[HSE12] FePd2Pt2 in Cm: computed band gap = 0.0 eV
[HSE06 hybrid DFT] Au3Ag in P63/mmc: computed band gap = 0.0 eV
[TM] CrB-type WB: computed band gap = 0.0 eV; vs measured: band gap 0 eV (β, orthorhombic Bf CrB-type, metallic, no gap)
[HSE12s] Y3ZnGa2 in P4/mmm: computed band gap = 0.0 eV
[r2SCAN meta-GGA] ScHfP2 in R-3m, (10-10) surface, 6.4 Å film: computed band gap = 0.0 eV
[r2SCAN meta-GGA] (100) BaRhGe₃ surface in I4mm, tetragonal, thickness t = 6.8 Å: computed band gap = 0.0 eV
[DFT-LDA] FeSb₂O₆ in P4₂/mnm, tetragonal: computed band gap = 0.0 eV
[HSE06 hybrid DFT] Co₄Rh₂Ni₅ in P1, triclinic: computed band gap = 0.0 eV
[MS-B86bl] Hf2Ni4ZnGa, (10-10) film, about 10 Å thick, with Pt for the outermost Ni: computed band gap = 0.0 eV
[MGGAC] Mg₄PdAg₂Sn in C2/m, monoclinic: computed band gap = 0.0 eV
[DFT (PBEsol)] (010) β-RbSiH₃ surface, thickness t = 13.4 Å: computed band gap = 2.1 eV
[N12-SX] CsHSe in P21/m, (110) surface, 10.8 Å film: computed band gap = 3.5 eV
[HISS] (100) SrAs surface in Immm, orthorhombic, thickness t = 9.1 Å: computed band gap = 0.8 eV
[HSE06 hybrid DFT] CoCuSn₄ in R3̄m, rhombohedral: computed band gap = 0.0 eV
[HSE06 hybrid DFT] CaMgYZn, (110) slab, t ≈ 10 Å, outermost Ca atoms replaced with Ba: computed band gap = 0.0 eV
[optB86b-vdW] (110) ZnTe surface, thickness t = 17.1 Å: computed band gap = 1.4 eV; vs measured: bulk ZnTe (zincblende, F-43m): band gap 2.3 eV
[HSE06 hybrid DFT] (112̄0) HNiOCl surface in P6₃mc, hexagonal, thickness t = 6.6 Å: computed band gap = 4.2 eV
[r2SCAN meta-GGA] RhSbO₄ in P2₁/c, monoclinic: computed band gap = 0.9 eV
[HISS] Cu7Zn2, (10-10) film, about 12 Å thick, with Au for the outermost Cu: computed band gap = 0.0 eV
[HSE06 hybrid DFT] MnPd8 in I4/mmm: computed band gap = 0.0 eV
[HSE12s] BaSr2In3, (101) film, about 8 Å thick ({310} on the underlying cubic axes), with Ga for the outermost In: computed band gap = 0.0 eV
[evGW0@r2SCAN] Rb₂SnBr₅Cl in I4mm, tetragonal: computed band gap = 4.0 eV
[r2SCAN meta-GGA] (001) Pd₂Ge₃ surface in Pnma, orthorhombic, thickness t = 9.5 Å: computed band gap = 0.0 eV
[HSE06 hybrid DFT] (112̄0) BaAlSnH surface in P3m1, trigonal, thickness t = 9.1 Å: computed band gap = 0.9 eV
[HSEsol+SOC] (100) PtSnSe surface in Pca2₁, orthorhombic, thickness t = 6.3 Å: computed band gap = 0.5 eV
[r2SCAN-L] BaMgAg in P4/nmm: computed band gap = 0.0 eV
[HSEsol] (100) CsPb₂F₅ surface in I4/mmm, tetragonal, thickness t = 11.8 Å (remark: doubtful: the cell's symmetry or starting geometry may have kept it from a lower structure): computed band gap = 4.6 eV
[r2SCAN meta-GGA] (100) W₂Co₃Pt₄ surface in C2/m, monoclinic, thickness t = 12.1 Å: computed band gap = 0.0 eV
[HSE06 hybrid DFT] linzhiite (FeSi₂), (001) slab, thickness t = 5.1 Å: computed band gap = 0.0 eV; vs measured: bulk FeSi2 (β, Cmce): band gap 0.89 eV (direct, optical absorption)
[HSE06 hybrid DFT] Mg2NiAg in P4/mmm, (110) surface, 15.2 Å film: computed band gap = 0.0 eV
[r2SCAN meta-GGA] (100) SrRuAgP surface in P4/nmm, tetragonal, thickness t = 4.0 Å: computed band gap = 0.0 eV
[HSE06 hybrid DFT] Ca₃PClI₂ in P4/mmm, tetragonal: computed band gap = 2.2 eV